When orthorhombic GdErB3C2 (space group Amm2, No. 38) (1/1 SL) is calculated with DFT (PBEsol), the average distance from Er to its 10 nearest neighbors is 2.624 Å.